Computed values

[DFT-r2SCAN] P-doped Σ13 (320)[001] symmetric tilt grain boundary in fcc Cu, energetically preferred interstitial position, 0.69 nm² of boundary area per solute atom (remark: this method missed its lab check): dopant or impurity segregation energy, bulk Cu substitutional site as zero (negative if trapped) = -0.55 eV